Calculated properties

HfZr2Ru3 (space group P-3m1) by HISS => electronic DOS in a window of about ±0.4 eV centered on the Fermi energy 0.144 states/eV per atom
IrRh<sub>6</sub>Co<sub>7</sub> (space group P3m1, no. 156), Cu-on-Co substitution (Cu<sub>Co</sub>) (site 7 of 7), 14.3% Cu substitution by GGA-PBEsol => electronic DOS in a window of about ±0.4 eV centered on the Fermi energy 1.258 states/eV per atom, near-E<sub>F</sub> spin polarization -8.25 %, net magnetic moment of the simulation cell (spin only) 11.58 Bohr magnetons, largest on-site spin moment 1.804 Bohr magnetons
Hf<sub>2</sub>Nb<sub>2</sub>TiC<sub>5</sub> (space group R3m, no. 160) by r²SCAN => electronic DOS in a window of about ±0.4 eV centered on the Fermi energy 0.272 states/eV per atom
TiTa<sub>2</sub>W<sub>5</sub> (space group I4/mmm, no. 139), neutral W on the Ti site (W<sub>Ti</sub>), supercell size: 32 atoms by r2SCAN+SOC => electronic DOS in a window of about ±0.4 eV centered on the Fermi energy 0.711 states/eV per atom